Calculated properties

* Cs3NbO8 (I-42m): PBE (remark: doubtful) hole effective mass (harmonic mean over directions) 4.905 mₑ
* Sn3SSe5 (P3m1): PBE+D3(BJ) heat of formation -0.39 eV/atom